DFT results

Within BLYP, a (001) slab of tetragonal zirconium orthogermanate (ZrGeO4) (I41/a, no. 88) (7.9 Å thick layer) (remark: doubtful: it includes the strain energy of another functional's geometry) is found to have a surface energy of 0.53 J/m2.
A (001) slab of monoclinic GeSnO4 (P21/c, no. 14) (10.3 Å thick layer) was studied in PBE, where its mean distance to the nearest neighbour equals 1.883 Å, its distance between the film's outermost nuclei equals 9.638 Å and its shortest distance between two atoms equals 1.768 Å.
Within PET-MAD-S 1.6+D3(BJ) (machine-learned potential), monoclinic InGaSSe (Cm, no. 8) is found to have a bulk modulus of 32 GPa.
cubic AlIn3Sb4 (P-43m, no. 215) was studied in r2SCAN, where its density equals 5.292 g/cm³, its mean distance to the nearest neighbour equals 2.749 Å, its lattice constant a equals 6.458 Å, its mean distance from In to its 4 nearest neighbours equals 2.830 Å and its mean distance from Al to its 4 nearest neighbours equals 2.701 Å.